higher manganese silicide Mn₄Si₇, Si self-interstitial
functional: r2SCAN
ΔV_rel(Si_i): 16.6 Å^3
difference in total cell magnetic moment (with minus without one interstitial Si atom): 0.05 μB

Zr₂BN [Cmcm, orthorhombic], Si interstitial defect
functional: r2SCAN
remark: with one B atom pushed out of its site
ΔV_rel(Si_i): 17.5 Å^3

cubic InP [F4̄3m, cubic], Si interstitial defect
functional: r2SCAN+rVV10
remark: with one P atom pushed out of its site
ΔV_rel(Si_i): 22.1 Å^3

TiAs [P63/mmc], interstitial Si
functional: r2SCAN
ΔV_rel(Si_i): 11.9 Å^3
difference in total cell magnetic moment (with minus without one interstitial Si atom): 0.00 μB

Co5Ga [C2/m], interstitial Si
functional: r2SCAN
ΔV_rel(Si_i): 16.4 Å^3
difference in total cell magnetic moment (with minus without one interstitial Si atom): -1.46 μB

Sr2GeO4 [Pna21], interstitial Si
functional: r2SCAN
ΔV_rel(Si_i): 33.7 Å^3
difference in total cell magnetic moment (with minus without one interstitial Si atom): 2 μB

Y3InN [Pm-3m], interstitial Si
functional: r2SCAN
ΔV_rel(Si_i): 24.4 Å^3
difference in total cell magnetic moment (with minus without one interstitial Si atom): 0.00 μB

MnNi₄ [I4/m, tetragonal], Si interstitial defect
functional: r2SCAN
ΔV_rel(Si_i): 18.4 Å^3
difference in total cell magnetic moment (with minus without one interstitial Si atom): -1.11 μB

Fe₈Pt [I4/mmm, tetragonal], Si interstitial defect
functional: r2SCAN
ΔV_rel(Si_i): 18.6 Å^3
difference in total cell magnetic moment (with minus without one interstitial Si atom): 0.05 μB

AgCu2SbTe4 [I-42m], interstitial Si
functional: r2SCAN+rVV10
ΔV_rel(Si_i): 1.8 Å^3
difference in total cell magnetic moment (with minus without one interstitial Si atom): 0.00 μB

perovskite YRuO₃, Si interstitial defect
functional: r2SCAN
ΔV_rel(Si_i): 13.1 Å^3
difference in total cell magnetic moment (with minus without one interstitial Si atom): 0.00 μB

Sc₃Ge₂ [P4/mbm, tetragonal], Si interstitial defect
functional: r2SCAN
ΔV_rel(Si_i): 14.6 Å^3
difference in total cell magnetic moment (with minus without one interstitial Si atom): 0.77 μB

IrZn₁₅ [P6̄m2, hexagonal], Si interstitial defect
functional: r2SCAN
ΔV_rel(Si_i): 90.0 Å^3
difference in total cell magnetic moment (with minus without one interstitial Si atom): 0.00 μB

FeCo₄Ga [C2/m, monoclinic], Si interstitial defect
functional: r2SCAN
ΔV_rel(Si_i): 18.6 Å^3
difference in total cell magnetic moment (with minus without one interstitial Si atom): -1.44 μB

MgHg₂Se₂S [Cmc2₁, orthorhombic], Si interstitial defect
functional: r2SCAN+rVV10
ΔV_rel(Si_i): 12.6 Å^3
difference in total cell magnetic moment (with minus without one interstitial Si atom): 0.00 μB

Ni7B3 [P63mc], interstitial Si
functional: r2SCAN
remark: with one B atom pushed out of its site
ΔV_rel(Si_i): 14.7 Å^3